{"formula": "periclase (MgO)", "case": "complex of a magnesium monovacancy and boron substituting for magnesium (V_Mg–B_Mg), charge -1, Cs symmetry, local vibrational mode: the 4th highest of 4", "xc": "r²SCAN", "remark": "may lie within the host's longitudinal optical band", "mode kinetic energy fraction on the defect B": 0.53, "fraction of the mode's kinetic energy on one O atom 1.46 Å from the defect B atom": 0.13, "fractional contribution to the mode's kinetic energy from the larger contributor of 2 oxygen atoms 1.39 Å from the defect's boron": 0.07, "fraction of the mode's kinetic energy on an O atom 1.39 Å from the defect's B (smaller fraction of 2 such atoms)": 0.07, "displacement angle θ relative to ⟨111⟩ (defect B) [degrees]": 6}
{"formula": "CaF2", "sg": "Fm-3m, No. 225", "case": "complex of oxygen substituting for fluorine and sodium substituting for calcium (O_F–Na_Ca), charge +2, Cs symmetry, local vibrational mode: the highest of 2, mainly a stretch of F-O", "xc": "r²SCAN", "remark": "the structure may be metastable in r2SCAN; the structure changed as it relaxed", "mode kinetic energy fraction on the defect O": 0.55, "fraction of the mode's kinetic energy on one F atom 1.41 Å from the defect O atom": 0.44, "displacement angle θ relative to ⟨110⟩ (defect O) [degrees]": 8}
{"formula": "ferroelectric orthorhombic HfO2", "case": "complex of an interstitial hydrogen atom and an oxygen monovacancy (H_i–V_O), charge -3, at a 3-fold site of O, C1 symmetry, local vibrational mode: the 3rd highest of 3", "xc": "r²SCAN", "remark": "the structure may be metastable in r2SCAN", "mode kinetic energy fraction on the defect H": 0.85, "fraction of the mode's kinetic energy on one O atom 2.23 Å from the defect H atom": 0.04, "fraction of the mode's kinetic energy on one O atom 2.12 Å from the defect H atom": 0.03}
{"formula": "beta-Ga2O3", "sg": "C2/m, No. 12", "case": "complex of calcium substituting for gallium and beryllium substituting for gallium (Ca_Ga–Be_Ga), charge 0, at a 6-fold site of Ga and a 4-fold site of Ga, C1 symmetry, local vibrational mode: the highest of 2", "xc": "r²SCAN", "mode kinetic energy fraction on the defect Be": 0.63, "fraction of the mode's kinetic energy on one O atom 1.56 Å from the defect Be atom": 0.18, "fraction of the mode's kinetic energy on one O atom 1.58 Å from the defect Be atom": 0.06}
{"formula": "diamond-cubic Ge", "case": "complex of a substitutional silicon impurity and a substitutional antimony impurity (Si_Ge–Sb_Ge), at the measured lattice, charge +1, C3v symmetry, local vibrational mode: the 2nd highest of 2, mainly a stretch of Sb-Si", "xc": "r²SCAN", "mode kinetic energy fraction on the defect Si": 0.84, "kinetic energy fraction of the mode localized on a Sb neighbor at 2.58 Å from the defect Si": 0.08, "squared amplitude of the normalized mass-weighted eigenvector on a Ge atom 2.40 Å from the defect Si, largest of 3 such values": 0.02, "2nd highest kinetic energy distribution (KED) fraction among the 3 germanium atoms 2.40 Å from the defect's silicon": 0.02, "kinetic energy fraction of the mode localised on the 3rd largest contributor of the 3 Ge neighbours at 2.40 Å from the defect Si": 0.02, "displacement angle θ relative to ⟨111⟩ (defect Si) [degrees]": 0}
{"formula": "rutile SnO2", "sg": "P42/mnm", "case": "Zn on Sn's site next to interstitial H, charge -1, C1 symmetry, local vibrational mode: the 2nd highest of 2, a bend or wag of H across its bond to O", "xc": "r²SCAN", "mode kinetic energy fraction on the defect H": 0.93, "fraction of the mode's kinetic energy on one O atom 0.98 Å from the defect H atom": 0.06, "vibration angle of the defect's H atom with respect to the c-axis [degrees]": 69}
{"formula": "hexagonal La2O3", "sg": "P-3m1, No. 164", "case": "complex of yttrium substituting for lanthanum and aluminum substituting for lanthanum (Y_La–Al_La), charge 0, C1 but nearly Cs symmetry, local vibrational mode: the 3rd highest of 4", "xc": "r²SCAN", "mode kinetic energy fraction on the defect Al": 0.41, "fraction of the mode's kinetic energy on one O atom 1.80 Å from the defect Al atom": 0.29, "fraction of the mode's kinetic energy on one O atom 1.81 Å from the defect Al atom": 0.24, "vibration angle of the defect's Al atom with respect to the c-axis [degrees]": 87}
{"formula": "2H-MoS2", "sg": "P63/mmc", "case": "C on S's site next to a vacancy of S, 2H polytype, at the measured lattice, charge 0, C3v symmetry, local vibrational mode: the 2nd highest of 2", "xc": "r²SCAN", "mode kinetic energy fraction on the defect C": 0.71, "squared amplitude of the normalized mass-weighted eigenvector on a Mo atom 1.96 Å from the defect C, largest of 3 such values": 0.07, "2nd highest kinetic energy distribution (KED) fraction among the 3 molybdenum atoms 1.96 Å from the defect's carbon": 0.07, "kinetic energy fraction of the mode localised on the 3rd largest contributor of the 3 Mo neighbours at 1.96 Å from the defect C": 0.07, "vibration angle of the defect's C atom with respect to the c-axis [degrees]": 0}
{"formula": "4H-SiC", "case": "complex of an interstitial fluorine atom and magnesium substituting for silicon (F_i–Mg_Si), 4H polytype, charge -1, C1 but nearly Cs symmetry, local vibrational mode: the 6th highest of 6 found about its light atoms, in a phonon gap", "xc": "r²SCAN", "remark": "the structure changed as it relaxed; further local modes may be missing", "mode kinetic energy fraction on the defect Mg": 0.26, "kinetic energy fraction of the mode localized on a C neighbor at 1.43 Å from the defect F": 0.22, "mode kinetic energy fraction on the defect F": 0.13, "kinetic energy fraction of the mode localized on a C neighbor at 2.08 Å from the defect Mg": 0.07, "kinetic energy fraction of the mode localized on a Si neighbor at 2.60 Å from the defect Mg": 0.03, "vibration angle of the defect's Mg atom with respect to the c-axis [degrees]": 11}
{"formula": "wurtzite GaN", "sg": "P63mc", "case": "S on N's site next to interstitial F, charge 0, Cs symmetry, local vibrational mode: the 2nd highest of 7, mostly of atoms other than the defect's F", "xc": "r²SCAN", "remark": "may lie within the host's longitudinal optical band", "fraction of the mode's kinetic energy on one N atom 2.35 Å from the defect F atom": 0.43, "fraction of the mode's kinetic energy on one N atom 2.34 Å from the defect F atom": 0.33, "mode kinetic energy fraction on the defect F": 0.07}
{"formula": "cubic BAs", "case": "complex of silicon substituting for boron and carbon substituting for arsenic (Si_B–C_As), charge 0, C3v symmetry, local vibrational mode: the 2nd highest of 9, 2-fold degenerate", "xc": "r²SCAN", "remark": "may lie within the host's longitudinal optical band", "mode kinetic energy fraction on the defect C": 0.45, "squared amplitude of the normalized mass-weighted eigenvector on a B atom 1.72 Å from the defect C, largest of 3 such values": 0.12, "2nd highest kinetic energy distribution (KED) fraction among the 3 boron atoms 1.72 Å from the defect's carbon": 0.12, "kinetic energy fraction of the mode localised on the 3rd largest contributor of the 3 B neighbours at 1.72 Å from the defect C": 0.12}
{"formula": "Cu2O", "sg": "Pn-3m, No. 224", "case": "complex of an oxygen monovacancy and nitrogen substituting for oxygen (V_O–N_O), charge -1, Cs but nearly C3v symmetry, local vibrational mode: the 3rd highest of 3", "xc": "r²SCAN", "remark": "the structure may be metastable in r2SCAN", "mode kinetic energy fraction on the defect N": 0.76, "squared amplitude of the normalized mass-weighted eigenvector on a Cu atom 1.80 Å from the defect N, largest of 3 such values": 0.10, "2nd highest kinetic energy distribution (KED) fraction among the 3 copper atoms 1.80 Å from the defect's nitrogen": 0.04, "kinetic energy fraction of the mode localised on the 3rd largest contributor of the 3 Cu neighbours at 1.80 Å from the defect N": 0.03, "displacement angle θ relative to ⟨100⟩ (defect N) [degrees]": 27}
{"formula": "zinc-blende InP", "sg": "F-43m, No. 216", "case": "complex of antisite phosphorus on the indium sublattice and antisite phosphorus on the indium sublattice (P_In–P_In), charge +2, Cs symmetry, local vibrational mode: the 12th highest of 12 found about its light atoms, in a phonon gap", "xc": "r²SCAN", "remark": "the defect has a further local mode, which wasn't calculated; further local modes may be missing; may depend on the cell's size and k-points", "fraction of the mode's kinetic energy on the defect P whose nearest-P distance is the longer": 0.25, "kinetic-energy fraction of the mode carried by the higher-contributing of 2 P atoms 2.29 Å from the defect's P": 0.14, "fractional contribution to the mode kinetic energy from the lesser contributor of 2 phosphorus atoms 2.29 Å from the defect's phosphorus": 0.13, "kinetic energy distribution (KED) fraction for one indium atom in the vicinity of the defect": 0.08, "angle of the eigenvector from a ⟨110⟩ direction on the defect's P with the longer distance to its nearest P [degrees]": 1}
{"formula": "c-BN", "case": "complex of an interstitial hydrogen atom and oxygen substituting for nitrogen (H_i–O_N), charge 0, C3v symmetry, local vibrational mode: the highest of 2, mainly a stretch of B-H", "xc": "r²SCAN", "mode kinetic energy fraction on the defect H": 0.94, "kinetic energy fraction of the mode localized on a B neighbor at 1.12 Å from the defect H": 0.05, "displacement angle θ relative to ⟨111⟩ (defect H) [degrees]": 0}
{"formula": "HfSiO4", "sg": "I4_1/amd, No. 141", "case": "complex of antisite silicon on the hafnium sublattice and antisite silicon on the hafnium sublattice (Si_Hf–Si_Hf), charge +2, C1 symmetry, local vibrational mode: the 4th highest of 4 found about its light atoms, in a phonon gap", "xc": "r²SCAN", "remark": "further local modes may be missing; may lie within the host's longitudinal optical band", "kinetic energy distribution (KED) fraction for one silicon atom in the vicinity of the defect": 0.25, "fraction of the mode's kinetic energy on one of the two Si atoms of the defect": 0.21, "fraction of the mode's kinetic energy on one O atom 1.61 Å from the defect Si atom": 0.17, "fraction of the mode's kinetic energy on one O atom 1.72 Å from the defect Si atom": 0.06, "fraction of the mode's kinetic energy on one O atom 1.64 Å from the defect Si atom": 0.04, "fraction of the mode's kinetic energy on one O atom 1.60 Å from the defect Si atom": 0.02}
{"formula": "zinc-blende ZnSe", "sg": "F-43m", "case": "Li on Zn's site next to N on Se's site, charge -1, C3v symmetry, local vibrational mode: the 2nd highest of 3, shared by the defect's N and Li, 2-fold degenerate", "xc": "r²SCAN", "remark": "the cell may be too small", "mode kinetic energy fraction on the defect Li": 0.49, "mode kinetic energy fraction on the defect N": 0.40, "squared amplitude of the normalized mass-weighted eigenvector on a Zn atom 1.98 Å from the defect N, largest of 3 such values": 0.02, "2nd highest kinetic energy distribution (KED) fraction among the 3 zinc atoms 1.98 Å from the defect's nitrogen": 0.02, "kinetic energy fraction of the mode localised on the 3rd largest contributor of the 3 Zn neighbours at 1.98 Å from the defect N": 0.02}